{"formula": "C12H11N3", "sg": "P21", "xc": "r2SCAN+rVV10", "calculated direct band gap [eV]": 2.53}
{"formula": "VMgLa2N", "sg": "P4/mmm", "xc": "r²SCAN", "V/N [Å³/atom]": 22.8}
{"formula": "NiZnGeO4", "sg": "P4122", "xc": "HSE06", "maximum absolute local magnetic moment on Ni (atomic-sphere integration) [Bohr magnetons]": 1.71}
{"formula": "La4RuSe2S", "sg": "P2/m", "xc": "r2SCAN+rVV10", "stiffness coefficient c46 [GPa]": 3.8}
{"formula": "Ga4InPd3Ca2", "sg": "P-4m2", "xc": "r²SCAN", "V/N [Å³/atom]": 19.7}
{"formula": "BaK5H7", "sg": "Cmcm", "xc": "r2SCAN shifted to the HSE06 gap", "direct optical absorption onset E_onset at 1 μm⁻¹ [eV]": 3.96, "calculated blueshift of the absorption onset from the bandgap [eV]": 0.05, "direct optical absorption onset E_onset at 10 μm⁻¹ [eV]": 4.63, "direct contribution to the absorption coefficient at 589 nm [per μm]": 0.00, "ideal solar cell efficiency for a 0.5 μm thick absorber with direct absorption only [%]": 0.0}
{"formula": "Tl2Ca3F8", "sg": "C2/m", "xc": "r2SCAN+rVV10", "closest Ca–F contact distance [angstrom]": 2.22, "closest Tl–F contact distance [angstrom]": 2.63}
{"formula": "Ga2BaSe4", "sg": "Cccm", "xc": "r2SCAN+rVV10", "stiffness coefficient c11 [GPa]": 84.0, "stiffness coefficient c12 [GPa]": 18.4, "stiffness coefficient c13 [GPa]": 17.1, "stiffness coefficient c22 [GPa]": 51.1, "stiffness coefficient c23 [GPa]": 19.7, "stiffness coefficient c33 [GPa]": 50.3}